Computed values

low-density amorphous InGaZnO4 (4.75 g/cm³), O atom (neighbours Ga at 1.86 Å (which has 3 O), Zn at 1.95 Å (4 O), In at 2.16 Å (5 O); 2.8 Å from the defect) at an O vacancy holding two H (charge 0; as two H on metals; the missing O was bonded to 2 In, 1 Ga and 1 Zn; nearest metals Zn at 2.0 Å, Ga at 2.4 Å, In at 2.5 Å, In at 2.5 Å and Ga at 3.3 Å)
functional: HSE06 ΔSCF on r2SCAN geometries
remark: not checked against measurements; a learned potential made the glass
O 1s XPS binding energy shift vs. the mean over O atoms in the defect-free film: 0.02 eV